Calculated properties

Formula	Symmetry	Theory	Transverse speed of sound in a polycrystal [km/s]	Elastic Debye temperature [K]
cubic ordered Rb2Se0.75S0.25	Pm-3m, cubic	PBE	1.502	142.0
monoclinic Co5FeMn2	C2/m, monoclinic	PET-OMat-S (machine-learned potential)	2.982	439.7
triclinic ordered Mg0.25Cd0.5Zn0.25Te0.25Se0.75	P1, triclinic	MACE-MPA-0 (machine-learned potential)	1.835	198.9
orthorhombic ordered HgSe0.125S0.125Te0.75	Amm2, orthorhombic	Stillinger-Weber (force field)	1.390	146.8
cubic ordered Zn0.75Cd0.25O	P-43m, cubic	PBEsol	2.283	328.1
Sc2YInO6	R3	SevenNet-l3i5 (machine-learned potential)	3.599	510.8
monoclinic CHf5N5Zr	Cm, monoclinic	PET-MAD-S 1.6 (machine-learned potential)	3.394	490.9
cubic Ba2O6SnTa	Fm-3m, cubic	PBE	2.990	397.0
rhombohedral ordered InAl0.5Ga0.5O3	R3, rhombohedral	SevenNet-l3i5 (machine-learned potential)	3.510	521.9
LuBiV2O8	I-4	MACE-MPA-0+D3(BJ) (machine-learned potential)	2.777	403.1
orthorhombic La2S3Sc	Immm, orthorhombic	SevenNet-l3i5 (machine-learned potential)	2.572	303.2
triclinic Nb5O15Ta	P1, triclinic	MACE-MPA-0 (machine-learned potential)	2.782	388.0